## the reaction CH3NHCH* → CH3NHC* + H* on Ru(10-11)
rev-vdW-DF2 results
remark: not checked against measurements
ΔE of reaction with adsorbates at infinite separation: -0.63 eV

## clean surface of InGaZnO4 in the amorphous phase, Cl atom (in ClMoO2; bonded to Mo) of reacted MoO2Cl2 (split into ClMoO2 (on Ga and O) and Cl (on Zn)), coverage = 0.86/nm2
HSE06 ΔSCF on r2SCAN+rVV10 geometries results
remark: its lab check passed, but had no case like this; one small patch, and a learned potential made the glass; other products may be lower
Cl 2p3/2 binding energy (referenced to the vacuum level of the adsorbate-free surface, calibrated to one measured line): 206.17 eV

## α-quartz silicon dioxide, carbon on the silicon site, charge +1, C1 symmetry, local vibrational mode: the highest of 2
r2SCAN meta-GGA results
remark: its lab check passed, but had no case like this
¹²C→¹³C isotope shift of the harmonic frequency for the defect's C atom: -39.8 cm^-1
harmonic wavenumber shift Δν for ¹⁸O-for-¹⁶O substitution at one oxygen atom 1.27 Å from the defect's carbon: -13.4 cm^-1

## isolated Ir atom on a suspended pristine 1T-HfS2 monolayer
r2SCAN+rVV10 results
remark: not checked against measurements; may not be converged
Eb for penetration through the sheet, from the landing site: 2.25 eV